Computed values

compound  symmetry  method  result
AuSn₃As  No. 12  r2SCAN+rVV10  unscreened plasma energy of free electrons 3.96 eV; least unscreened plasma energy over polarisations 2.70 eV; lowest plasmon 13.01 eV; plasmonic quality −ε1/ε2 at 633 nm 0.04; sunlight absorbed by an opaque piece 42 %; daylight through a 10 nm film 22 %
RbK₂InCl₄  No. 10  r2SCAN meta-GGA  r2SCAN gap without the coupling 3.74 eV
KBS₄O₁₂Cl₄  No. 9  r2SCAN meta-GGA  electrons per atom (filled shells, Cl 3p) 5.1; band centre from the valence band top (filled shells, Cl 3p) -1.26 eV; electrons per atom (filled shells, O 2p) 4.8; band centre from the valence band top (filled shells, O 2p) -2.79 eV
C₁₂H₉ClFNO₃  No. 2  r2SCAN+rVV10  volume 10 Å³/atom
Rb3USn2S6  C2/m  HSE06 hybrid DFT  calculated least direct gap 1.71 eV
ZrPt₂Au  No. 119  r2SCAN meta-GGA  unscreened plasma energy of free electrons 4.50 eV; least unscreened plasma energy over polarisations 4.27 eV; lowest plasmon 12.68 eV; interband onset 0.54 eV; sunlight absorbed by an opaque piece 51 %; daylight through a 10 nm film 17 %
CaSn₂S₅  No. 2  r2SCAN+rVV10  distance to the next valence band 0.05 eV
La₂AgAuGe₂  No. 156  r2SCAN meta-GGA  permittivity at 633 nm (ε1) -1.4; permittivity at 633 nm (ε2) 18
CdPa₂O₆  No. 71  r2SCAN meta-GGA  calculated least direct gap with spin-orbit coupling 2.92 eV
Ca₂Co  No. 12  r2SCAN+rVV10  elastic constant (C46) -3.6 GPa
Si₂SeS₃  No. 8  r2SCAN+rVV10  hole mass (along b) 1.2 m_e; hole mass (at 5° from c) 1.4 m_e; hole mass (at 5° from the normal to the bc plane) 7.5 m_e
Ni2RhIr3  C2/c  r2SCAN meta-GGA  field gradient Vzz (Ni) 1.28 ×10²¹ V/m²; field gradient's asymmetry (Ni) 0.61; quadrupole coupling size (Ni) 5.01 MHz; highest NQR line (Ni) 2.65 MHz; field gradient Vzz (Rh) -2.32 ×10²¹ V/m²; field gradient's asymmetry (Rh) 0.47
Rb₃Ba₂NpO₆  No. 12  r2SCAN+U  sizes of spin moments (with spin-orbit coupling, Np) 1.73 μB; net spin moment (with spin-orbit coupling) 1.87 μB per formula unit
Ba₂Pd₄AuGa₃  No. 115  r2SCAN meta-GGA  reflectance (450 nm) 46 %; reflectance (550 nm) 54 %; reflectance (633 nm) 59 %; reflectance (650 nm) 58 %
C₁₀H₁₀AgF₆N₄PS  No. 18  r2SCAN+rVV10  mean Bader charge (Ag) 0.63 e; mean Bader charge (C) 0.44 e; mean Bader charge (P) 4.00 e; mean Bader charge (N) -1.30 e; mean Bader charge (H) 0.11 e; mean Bader charge (S) 0.06 e
Li₇P₃S₁₁  No. 2  r2SCAN meta-GGA  formation energy -1.0 eV/atom